| Compound | Symmetry | Case | Theory | Computed E_gap [eV] |
|---|---|---|---|---|
| RuC₂ | Pmmn, no. 59 | - | HSE06 | 0.00 |
| fcc ruthenium monohydride(110) slab | - | slab thickness = 8.4 Å | HSE06 | 0.00 |
| SrMgPtGa₂(100) slab | Imm2, no. 44 | slab thickness = 6.5 Å | HSE06 | 0.00 |
| Co₂AsPS₂ | Pm, no. 6 | - | HSE06 | 0.91 |